Simulation summary

According to r2SCAN, Y3NiIr2Al3 (P-62m) has a density of states at the Fermi energy including spin-orbit interaction of 0.60 per eV per atom and an atomisation energy per atom including spin-orbit effects of 5.32 eV per atom.

According to r2SCAN, Ta4Nb4Mo (I4/mmm) has a density of states at the Fermi energy including spin-orbit interaction of 1.16 per eV per atom.

According to r²SCAN+rVV10, La4BiPTe2 (P2/m) has a density of states at the Fermi energy including spin-orbit interaction of 0.48 per eV per atom.

At the r2SCAN level, BiCu5S4 (Pmmn) shows a density of states at the Fermi energy including spin-orbit interaction of 0.04 per eV per atom.

According to r2SCAN, Hf2RhGa3 (Cm) has a density of states at the Fermi energy including spin-orbit interaction of 0.46 per eV per atom.

At the r2SCAN level, Hf2InGa (P4/mmm) shows a density of states at the Fermi energy including spin-orbit interaction of 0.56 per eV per atom.

According to r2SCAN, YScIrPd (F-43m) has a density of states at the Fermi energy including spin-orbit interaction of 0.49 per eV per atom.

According to r2SCAN, LaTaN2 (Pnma) has a density of states at the Fermi energy including spin-orbit interaction of 0.27 per eV per atom and an atomisation energy per atom including spin-orbit effects of 6.69 eV per atom.